Calculated properties

Formula, Symmetry, System, Method, Result
MoScO₂, R3̄m, "(112̄0) slab, 6.0 Å film", r2SCAN, surface energy per unit area 0.37 J/m2
W₂BiAgO₈, C2/m, "neutral native silver interstitial (Agᵢ), 24-atom cell", HSE06, calculated largest energy gap near the Fermi level 3.455 eV; calculated energy gap between occupied and unoccupied states 0.000 eV
ordered Hf₁.₅Zr₀.₅Rh, P4/mmm, "neutral hafnium-site vacancy (V_Hf) (13-fold site), 24-atom cell, from the pure elements", PBEsol, E_form 2.68 eV
HfIn7Bi8, C2, close pair, PET-OMAD-S (machine-learned potential), pairwise interaction energy ΔE_int (positive = repulsive) -0.404 eV